Simulation summary

When tetragonal CaFeAuP (space group P4/nmm, no. 129) is calculated with r²SCAN with spin–orbit coupling, the magneto-crystalline anisotropy energy density K_MCA is 0.33 MJ/m³ and the magnetic anisotropy energy (MAE) is 0.15 meV per magnetic atom. We ran r²SCAN with spin–orbit coupling on CoCu (space group R-3m) and found that its magneto-crystalline anisotropy energy density K_MCA is 0.13 MJ/m³ and its magnetic anisotropy energy (MAE) is 0.018 meV per magnetic atom. When Ti4Co5Zn (space group P4/mmm) is calculated with r²SCAN with spin–orbit coupling, the magneto-crystalline anisotropy energy density K_MCA is -0.17 MJ/m³ and the magnetic anisotropy energy (MAE) is -0.028 meV per magnetic atom. When orthorhombic Pd14AgAu (space group Amm2, no. 38) is calculated with r²SCAN with spin–orbit coupling, the magneto-crystalline anisotropy energy density K_MCA is 0.066 MJ/m³ and the magnetic anisotropy energy (MAE) is 0.0072 meV per magnetic atom. When tetragonal V2CrPt9 (space group P4/mmm, no. 123) is calculated with r²SCAN with spin–orbit coupling, the magneto-crystalline anisotropy energy density K_MCA is -0.55 MJ/m³ and the magnetic anisotropy energy (MAE) is -0.20 meV per magnetic atom. When tetragonal Cs2VBr5 (space group I4mm, no. 107) is calculated with r²SCAN with spin–orbit coupling, the magneto-crystalline anisotropy energy density K_MCA is 0.21 MJ/m³ and the magnetic anisotropy energy (MAE) is 0.41 meV per magnetic atom. We ran r²SCAN with spin–orbit coupling on rhombohedral Sc4Co2Ir (space group R-3m, no. 166) and found that its magneto-crystalline anisotropy energy density K_MCA is 1.43 MJ/m³ and its magnetic anisotropy energy (MAE) is 0.55 meV per magnetic atom. When Y2Fe3Ni (space group R-3m) is calculated with r²SCAN with spin–orbit coupling, the magneto-crystalline anisotropy energy density K_MCA is 0.11 MJ/m³, the magnetic anisotropy energy (MAE) is 0.017 meV per magnetic atom, the anisotropy field B_a is 0.38 T, the magnetic hardness parameter κ is 0.50 and the theoretical (BH)_max is 111 kJ/m³. When monoclinic RhPd2Pt6 (space group C2/m, no. 12) is calculated with r²SCAN with spin–orbit coupling, the magneto-crystalline anisotropy energy density K_MCA is 2.60 MJ/m³, the magnetic anisotropy energy (MAE) is 2.2 meV per magnetic atom, the anisotropy field B_a is 21 T, the magnetic hardness parameter κ is 5.71 and the theoretical (BH)_max is 20 kJ/m³. When rhombohedral Zr2FeIr3 (space group R-3m, no. 166) is calculated with r²SCAN with spin–orbit coupling, the magneto-crystalline anisotropy energy density K_MCA is 8.62 MJ/m³ and the magnetic anisotropy energy (MAE) is 5.3 meV per magnetic atom. We ran r²SCAN with spin–orbit coupling on tetragonal Rh3Sn (space group I4/mmm, no. 139) and found that its magneto-crystalline anisotropy energy density K_MCA is -0.93 MJ/m³ and its magnetic anisotropy energy (MAE) is -0.12 meV per magnetic atom. We ran r²SCAN with spin–orbit coupling on FeSi (space group C2/m) and found that its magneto-crystalline anisotropy energy density K_MCA is 0.61 MJ/m³ and its magnetic anisotropy energy (MAE) is 0.085 meV per magnetic atom. We ran r²SCAN with spin–orbit coupling on tetragonal Mn2FeZnC (space group P4/mmm, no. 123) and found that its magneto-crystalline anisotropy energy density K_MCA is 0.24 MJ/m³ and its magnetic anisotropy energy (MAE) is 0.029 meV per magnetic atom. When rhombohedral CoNi2Cu (space group R-3m, no. 166) is calculated with r²SCAN with spin–orbit coupling, the magneto-crystalline anisotropy energy density K_MCA is 0.61 MJ/m³, the magnetic anisotropy energy (MAE) is 0.055 meV per magnetic atom, the anisotropy field B_a is 1.8 T, the magnetic hardness parameter κ is 1.01 and the theoretical (BH)_max is 149 kJ/m³. We ran r²SCAN with spin–orbit coupling on orthorhombic HfCoNiPt (space group Pmmm, no. 47) and found that its magneto-crystalline anisotropy energy density K_MCA is 1.06 MJ/m³ and its magnetic anisotropy energy (MAE) is 0.37 meV per magnetic atom. When Sc2MnIr3 (space group P63/mmc) is calculated with r²SCAN with spin–orbit coupling, the magneto-crystalline anisotropy energy density K_MCA is 0.13 MJ/m³ and the magnetic anisotropy energy (MAE) is 0.077 meV per magnetic atom. We ran r²SCAN with spin–orbit coupling on VRh4Ge2 (space group R-3m) and found that its magneto-crystalline anisotropy energy density K_MCA is 0.052 MJ/m³ and its magnetic anisotropy energy (MAE) is 0.033 meV per magnetic atom. We ran r²SCAN with spin–orbit coupling on TaFe2Pd8 (space group C2/m) and found that its magneto-crystalline anisotropy energy density K_MCA is 0.095 MJ/m³, its magnetic anisotropy energy (MAE) is 0.048 meV per magnetic atom, its anisotropy field B_a is 0.44 T, its magnetic hardness parameter κ is 0.63 and its theoretical (BH)_max is 59 kJ/m³. When tetragonal CrNi6Al (space group P4/mmm, no. 123) is calculated with r²SCAN with spin–orbit coupling, the magneto-crystalline anisotropy energy density K_MCA is -0.084 MJ/m³ and the magnetic anisotropy energy (MAE) is -0.046 meV per magnetic atom. When orthorhombic Hf2Ni3Rh3 (space group Pmmm, no. 47) is calculated with r²SCAN with spin–orbit coupling, the magneto-crystalline anisotropy energy density K_MCA is 0.15 MJ/m³ and the magnetic anisotropy energy (MAE) is 0.026 meV per magnetic atom. We ran r²SCAN with spin–orbit coupling on AuCrTe2 (space group R-3m) and found that its magneto-crystalline anisotropy energy density K_MCA is 0.64 MJ/m³ and its magnetic anisotropy energy (MAE) is 0.45 meV per magnetic atom. When tetragonal Mn4CoIrSi2 (space group P-4m2, no. 115) is calculated with r²SCAN with spin–orbit coupling, the magneto-crystalline anisotropy energy density K_MCA is -2.35 MJ/m³ and the magnetic anisotropy energy (MAE) is -0.35 meV per magnetic atom. When Sr2NiRh3 (space group R-3m) is calculated with r²SCAN with spin–orbit coupling, the magneto-crystalline anisotropy energy density K_MCA is 0.22 MJ/m³ and the magnetic anisotropy energy (MAE) is 0.15 meV per magnetic atom. When tetragonal Y2MnPd9 (space group P4/mmm, no. 123) is calculated with r²SCAN with spin–orbit coupling, the magneto-crystalline anisotropy energy density K_MCA is -0.053 MJ/m³ and the magnetic anisotropy energy (MAE) is -0.065 meV per magnetic atom. When Ni6Pt2Sb (space group P-1) is calculated with r²SCAN with spin–orbit coupling, the magneto-crystalline anisotropy energy density K_MCA is 0.51 MJ/m³, the magnetic anisotropy energy (MAE) is 0.091 meV per magnetic atom, the anisotropy field B_a is 3.6 T, the magnetic hardness parameter κ is 2.23 and the theoretical (BH)_max is 26 kJ/m³. We ran r²SCAN with spin–orbit coupling on VFe2Ni9 (space group P4/mmm) and found that its magneto-crystalline anisotropy energy density K_MCA is -0.50 MJ/m³ and its magnetic anisotropy energy (MAE) is -0.068 meV per magnetic atom. When orthorhombic CoS2 (space group Pnnm, no. 58) is calculated with r²SCAN with spin–orbit coupling, the magneto-crystalline anisotropy energy density K_MCA is 0.0093 MJ/m³ and the magnetic anisotropy energy (MAE) is 0.0025 meV per magnetic atom. When Rb5CoO2Se (space group P4/mmm) is calculated with r²SCAN with spin–orbit coupling, the magneto-crystalline anisotropy energy density K_MCA is -0.41 MJ/m³ and the magnetic anisotropy energy (MAE) is -0.71 meV per magnetic atom. We ran r²SCAN with spin–orbit coupling on GdTaO4 (space group I41/a) and found that its magneto-crystalline anisotropy energy density K_MCA is 0.058 MJ/m³ and its magnetic anisotropy energy (MAE) is 0.028 meV per magnetic atom. When Ca2Ni15Al2 (space group R-3m) is calculated with r²SCAN with spin–orbit coupling, the magneto-crystalline anisotropy energy density K_MCA is 0.28 MJ/m³, the magnetic anisotropy energy (MAE) is 0.028 meV per magnetic atom, the anisotropy field B_a is 2.4 T, the magnetic hardness parameter κ is 2.03 and the theoretical (BH)_max is 17 kJ/m³. We ran r²SCAN with spin–orbit coupling on monoclinic MnPdBr6 (space group C2/m, no. 12) and found that its magneto-crystalline anisotropy energy density K_MCA is 0.19 MJ/m³ and its magnetic anisotropy energy (MAE) is 0.25 meV per magnetic atom. When orthorhombic Fe3NiRh4 (space group Pmmm, no. 47) is calculated with r²SCAN with spin–orbit coupling, the magneto-crystalline anisotropy energy density K_MCA is 0.18 MJ/m³, the magnetic anisotropy energy (MAE) is 0.029 meV per magnetic atom, the anisotropy field B_a is 0.27 T, the magnetic hardness parameter κ is 0.28 and the theoretical (BH)_max is 296 kJ/m³.